First-principles data

Calculations on the (100) surface of Li3PS4 [I-42m] (11.2 Å film) with HSE06@PBE yield an electron affinity χ of 3.2 eV.
Calculations on tetragonal Pt3Te2 [#139] with PW91 yield a density of states within about 0.2 eV of the Fermi energy of 0.410 states/eV per atom.
Calculations on C substituting for N (site 1 of 6) in monoclinic InGaAl4N6 [#8] (substituted fraction x = 1/24) with r2SCAN+rVV10 yield a M_tot per cell of 1 Bohr magnetons and a highest spin magnetic moment among all atomic sites of 0.379 Bohr magnetons.
With DFT (PBEsol), we obtain for the (001) facet of rock salt calcium selenide [#225] (thickness t = 14.7 Å) an ionization potential of 4.8 eV.
With DFT (PBEsol), we obtain for a (111) surface slab of AuCu3 (with a thickness of about 11 Å) a density of states within about 0.2 eV of the Fermi energy of 0.365 states/eV per atom.
With DFT (PBE), we obtain for the (100) facet of monoclinic Al2Cu [#12] (thickness t = 20.1 Å) a density of states within about 0.2 eV of the Fermi energy of 0.336 states/eV per atom.
With DFT (PBE), we obtain for orthorhombic PdPtGe2 [#31] a volume per atom of 17 Å³/atom.
Calculations on a freestanding sheet of rhombohedral SnSb2Te4 [#166] (2-layer stack) with DFT-LDA yield an ionization potential of 5.0 eV.
Calculations on Se substituting for S in pyrite-type copper disulfide (substituted fraction x = 1/16) with DFT-LDA yield a density of states within about 0.4 eV of the Fermi energy of 0.482 states/eV per atom.
Calculations on the (11-20) facet of rhombohedral ScInO3 [#161] (thickness t = 10.8 Å) with DFT (PBEsol) yield a calculated Eg (direct) of 2.115 eV.
With DFT (PBEsol), we obtain for a neutral Sn vacancy in tetragonal Mg2SnSiN4 [#82] (periodic cell with 32 atoms) a M_tot per cell of 4 Bohr magnetons and a highest spin magnetic moment among all atomic sites of 0.524 Bohr magnetons.
With DFT (PBEsol), we obtain for the (10-10) facet of hcp ruthenium (thickness t = 14.1 Å) (remark: doubtful: it includes the strain energy of another functional's geometry) a γ_surf of 3.4 J/m².